First-principles data

According to DFT-r2SCAN, Sc3SbS [C2/c, no. 15] has a closest Sc–S contact distance of 2.51 Å and a closest Sc–Sb contact distance of 2.90 Å.
According to DFT-r2SCAN, Pt3PdCa2Sb4 [P-4m2, no. 115] has a closest Pt–Sb contact distance of 2.59 Å, a closest Pd–Sb contact distance of 2.69 Å and a closest Ca–Pd contact distance of 3.39 Å.
According to DFT-r2SCAN, MgY4 [I4/mmm, no. 139] has a closest Y–Mg contact distance of 3.33 Å and an Y–Y nearest-neighbor distance of 3.54 Å.
According to r2SCAN+rVV10, CrO3 [C2/c, no. 15] has a closest Cr–O contact distance of 1.55 Å.
At the r2SCAN+rVV10 level, Sr3AsN [Imma, no. 74] shows a closest Sr–N contact distance of 2.56 Å and a closest Sr–As contact distance of 3.15 Å.
At the DFT-r2SCAN level, RuLi2Na3O6 [C2/m, no. 12] shows a closest Ru–O contact distance of 1.88 Å, a closest Li–O contact distance of 2.10 Å and a closest Na–O contact distance of 2.26 Å.
At the r2SCAN+rVV10 level, BiAuBa [P-6m2, no. 187] shows a closest Au–Bi contact distance of 2.81 Å and a closest Ba–Au contact distance of 3.68 Å.
According to r2SCAN+rVV10, AmRb2Br6 [C2/m, no. 12] has a closest Am–Br contact distance of 2.74 Å and a closest Rb–Br contact distance of 3.59 Å.
According to DFT-r2SCAN, La2Au3Sn6 [Cmcm] has a closest Au–Sn contact distance of 2.71 Å, a closest La–Au contact distance of 3.34 Å and a closest La–Sn contact distance of 3.35 Å.
At the DFT-r2SCAN level, Ba2KP5O15 [Pc, no. 7] shows a closest P–O contact distance of 1.48 Å, a closest Ba–O contact distance of 2.64 Å and a closest K–O contact distance of 2.71 Å.
At the DFT-r2SCAN level, SnMn3Zr2 [P63/mmc, no. 194] shows a Mn–Mn nearest-neighbor distance of 2.58 Å, a closest Mn–Sn contact distance of 2.72 Å and a closest Zr–Mn contact distance of 3.02 Å.
According to r2SCAN+rVV10, InPbAgCl6 [P-31c, no. 163] has a closest In–Cl contact distance of 2.53 Å, a closest Ag–Cl contact distance of 2.71 Å and a closest Pb–Cl contact distance of 2.89 Å.